Calculated properties

We ran ωB97X-D3(BJ) on the homogeneous gas reaction in which Rh(CH₂CHCH₂)₃ and BH₃ swap ligands to yield RhH(CH₂CHCH₂)₂ and BH₂CH₂CHCH₂ and found that its relative entropy ΔS of the singlet TS in step 1 of 2 at 298 K and 1 bar (separated reactants as zero) is -164.7 J/(mol K) and its vibrational zero-point term in H(TS) − H(separated reactants) for elementary step 1 of 2 along the singlet route is 15.9 kJ mol⁻¹.

When the gas-phase silylation Ir(acac)(cod) + SiH4 → Ir(SiH3)(cod) + Hacac (Hacac: acetylacetone (enol), acac: acetylacetonate, cod: 1,5-cyclooctadiene) is calculated with ωB97X-D3(BJ), the relative entropy ΔS of the singlet TS in step 2 of 2 at 298 K and 1 bar (separated reactants as zero) is -142.3 J/(mol K) and the vibrational zero-point term in H(TS) − H(separated reactants) for elementary step 2 of 2 along the singlet route is 0.8 kJ mol⁻¹.

We ran ωB97X-D3(BJ) (ωB97X-V for some structures) on the gas-phase reaction WCl5 + Si(NH2)4 → W(NHSi(NH2)3)Cl4 + HCl (second reactant: a molecular model of an amino group; surface modeled: silicon nitride) (remark: another of the model's groups binds in the highest saddle, which may lie too low) and found that its transition-state entropy at 298 K and 1 bar (relative to the separated reactants, doublet path, step 1 of 2) is -188.2 J/(mol K) and its zero-point contribution to the transition-state enthalpy (relative to the separated reactants, doublet path, step 1 of 2) is 9.1 kJ/mol.

When the gas-phase ligand exchange RuCp2 + AlCl3 → RuCpCl + AlCpCl2 is calculated with ωB97X-D3(BJ), the relative entropy ΔS of the singlet TS in step 1 of 2 at 298 K and 1 bar (separated reactants as zero) is -158.2 J/(mol K) and the vibrational zero-point term in H(TS) − H(separated reactants) for elementary step 1 of 2 along the singlet route is 0.0 kJ mol⁻¹.